At the HISS level, a (Si2Ga)≡N• dangling bond near the Si3N4/polar Al0.25Ga0.75N interfaces (1.1 Å into the amorphous Si3N4 from interface 1, the metal face, (0001), of Al0.25Ga0.75N against Si3N4, total charge +1, reaction: N-H + H on an anion → bare N + H2) (remark: one path at one site in one model; the H2 is bound to the site; not checked against measurements) shows a reactant-state energy relative to the separated neutral dangling bond, H2 gas molecule and hole at the top of the Al0.25Ga0.75N valence band of -4.22 eV.